First-principles data

compound, system, theory, remark, O-C bond length in the transition state (breaking bond) [Å], "transition-state imaginary-mode wavenumber with immobile slab atoms, sign dropped [cm-1]", net Bader charge on the adsorbate in the activated complex [e], ZPE(TS) − ZPE(reactant state) [eV]
step c-[CH(O)CH2CH2CHCHCH2CH2CH](ad) → cod(ad) + O(ad) on the (111) facet of Ir, "cod: 1,5-cyclooctadiene", rev-vdW-DF2, -, 2.03, 401, -0.68, 0.03
splitting of chemisorbed CO2 into adsorbed CO and an oxygen adatom on Al-terminated RuAl(100), -, rev-vdW-DF2, -, 1.54, 49, -1.76, -0.06
the reaction CO2* → CO* + O* on Si-terminated tetragonal MoSi2(112) precovered with 12.1 O per nm², 1.24 nm² cell, rev-vdW-DF2, "the layer has a lower arrangement that the search missed; the barrier may be too high, as the path starts above the reactants' lowest state; the surface itself rearranges; the layer rearranges into a higher form than its reference, and a lower one may exist; may include a further rebuilding of the surface", 2.57, 83, -1.41, -0.08
"loss of one O atom from adsorbed CFO to the Ru(0001) surface, leaving CF* and O*", -, rev-vdW-DF2, -, 1.83, 543, -0.96, -0.07
the reaction HCOOH* → CHOH* + O* on Mo(110) precovered with 5.3 Cl per nm², 1.12 nm² cell, rev-vdW-DF2, "the barrier may be too high, as the path starts above the reactants' lowest state; the layer rearranges into a higher form than its reference, and a lower one may exist", 1.69, 164, -0.93, -0.03
"loss of one O atom from adsorbed HCOO to the Rh(211) surface, leaving HCO* and O*", -, rev-vdW-DF2, -, 1.86, 378, -0.86, -0.08
the reaction CO2* → CO* + O* on Pt(111), -, rev-vdW-DF2, -, 1.96, 282, -0.61, -0.06